Crystal; Symmetry; System; Theory; Remark; Result
monoclinic Ta4Nb4AsP7; #8; neutral niobium monovacancy (site 4 of 4), cell size N_atoms = 32; MS-PBEl; -; density of states within about 0.4 eV of the Fermi level 0.365 states/eV per atom
hexagonal MnAl5(10-10) slab; #189; 4.0 Å thick; r2SCAN; -; net moment 0.58 μB per atom
Ti5Zn4Al; P4/mmm; (101) surface, 8.3 Å film; r2SCAN; -; "mean distance to the nearest neighbour 2.708 Å; distance between the film's outermost nuclei 7.650 Å; shortest distance between two atoms 2.624 Å"
CeFe2P2; I4/mmm; (100) surface, 5.7 Å film; HSE06; -; calculated band gap 0.00 eV
orthorhombic Fe3PtPd2(110) slab; #47; 8.7 Å thick; HSE06; -; net moment 1.85 μB per atom
monoclinic Ni2PtF8(001) slab; #12; 4.2 Å thick; HSE06; not the ground state; net moment 0.36 μB per atom
CsGaBiH; P3m1; (11-20) surface, 6.8 Å film; r2SCAN; -; calculated smallest direct gap 1.468 eV
hexagonal Hf3GaC2; #194; -; r2SCAN; -; density of states within about 0.4 eV of the Fermi level 0.217 states/eV per atom
hexagonal Zr2Si; #189; -; PET-MAD-S 1.6 (machine-learned potential); -; "shear modulus (Hill average) 58.44 GPa; Young's modulus (Hill average) 149.4 GPa; elastic constant C11 190.1 GPa; elastic constant C12 71.95 GPa; elastic constant C13 85.90 GPa; elastic constant C33 147.8 GPa"
tetragonal HfTe; #129; freestanding sheet, 1 monolayer; r2SCAN; doubtful: it includes the strain energy of another functional's geometry; energy of formation -0.74 eV per atom
trigonal Ba3Sr3AgZn2; #157; gallium substituting for zinc, 1 of 6 replaced; AM05; doubtful: it includes the strain energy of another functional's geometry; substitution energy -0.92 eV
orthorhombic Zr4RuN2; #63; titanium substituting for zirconium (next to 2 N and 2 Ru), 1 of 16 replaced; PET-MAD-S 1.6 (machine-learned potential); -; substitution energy 0.36 eV